Simulation summary

Calculations on the etch step (*Si)SiCl3 + *Si-Cl → *Si-*Si + SiCl4(g), where the two that stay were already bonded before the step (SiCl4 leaving, with a neighbour's Cl; once the site has reacted with 2 Cl2; Ge in place of one of the site's Si neighbours) on Si(100)-(2×1), with one Cl on each dimer atom (1.18 nm² cell) with HSE06-D3(BJ)//r²SCAN+rVV10 (remark: not checked against measurements; includes the strain of a crowded layer; other bonds change too) yield a reaction energy with the products still adsorbed of -0.97 eV.
Calculations on the reaction Si-O + CH3OH → Si-OCH3 + H-O of one molecule with one Si-O bond in organosilicate glass (SiCOH) with one methyl group to each Si (modelled as Si22C22O33H66) (at one 1.64 Å bond picked for a low transition state, with the attacked Si bonded to 3 O and 1 C, and the leaving O to 2 Si at an angle of 127° to the bond) with r²SCAN+rVV10 (remark: this method missed its lab check on reaction energies; the glass is a bond-switching model) yield a ΔE_rxn (vs. free molecule + empty glass, negative = favourable) of -0.25 eV.
Calculations on the reaction SiH₂Cl₂* → SiH₂Cl* + Cl* on Si-terminated CoSi₂(111) precovered with 1.8 PF₃ per nm² (1.12 nm² cell) with rev-vdW-DF2 (remark: not checked against measurements) yield a reaction energy for separately adsorbed reactants and products of -0.57 eV.
Calculations on the surface reaction H₂* + I* → HI* + H* on the Si-terminated Mo₅Si₃(110) surface with rev-vdW-DF2 (remark: not checked against measurements) yield a reaction energy for separately adsorbed reactants and products of 0.98 eV.